{"compound": "single aluminum vacancy near the interface of fully strained Al0.25Ga0.75N on (0001)-oriented GaN", "system": "6.1 Å into the Al0.25Ga0.75N from interface 2, the N face, (000-1), of GaN against Al0.25Ga0.75N, at a site bonded to 4 N, Fermi level at the VBM of GaN, against fcc Al", "method": "HISS", "remark": "one site in one model; the defect moves or rebonds away from this site; a hybrid's energy for a metal is a doubtful reference; not checked against measurements", "defect formation energy in charge state +4 [eV]": 6.48, "defect formation energy in charge state +3 [eV]": 6.87, "defect formation energy in charge state +2 [eV]": 8.42}
{"compound": "Cp adsorbed on Al/Cu-terminated θ-CuAl2(101)", "method": "r2SCAN+rVV10//rev-vdW-DF2", "remark": "the same calculation in rev-vdW-DF2 missed its lab check", "ΔE_f [CH4(g)/H2(g) reference] [eV]": 5.76}
{"compound": "Zn on Si's site near the interface of amorphous SiO2 on amorphous InGaZnO4", "system": "0.8 Å into the amorphous SiO2 from interface 2, at a site bonded to 4 O, Fermi level at the VBM of amorphous InGaZnO4, against hcp Zn and Si", "method": "r2SCAN", "remark": "one site in one model; includes a wider rearrangement of the stack; not converged with the cell's size; not checked against measurements", "defect formation energy in charge state 0 [eV]": 7.23, "defect formation energy in charge state -1 [eV]": 7.89, "defect formation energy in charge state -2 [eV]": 8.84}
{"compound": "atomic H adsorbed on Al/Rh-terminated RhAl(110) precovered with 13.8 H per nm²", "system": "1.01 nm² cell", "method": "rev-vdW-DF2", "remark": "this method missed its lab check on clean surfaces", "formation energy with H2(g) as the reference state [eV]": -0.05, "ΔΔE_ads vs. clean surface (positive = weaker binding) [eV]": 0.44}